{"formula": "cubic Al₅CuO₈", "sg": "P4₃32", "xc": "HSE06 with spin-orbit coupling", "difference between the direct and fundamental band gaps (HSE06+SOC) [eV]": 0.08, "HSE06 band gap reduction due to spin-orbit coupling [eV]": 0.02}